* Pb2HfZrO6 (P4/mmm), at 8 GPa: HSE06@PBE theoretical energy gap 3.5 eV
* SnTiI8 (P2, monoclinic): DFT-LDA volume per atom 36 Å³ per atom